Computed values

Crystal; Space group; Functional; Electron effective mass [electron masses]
trigonal HgGeTeO₆; P312, no. 149; r²SCAN-L; 0.21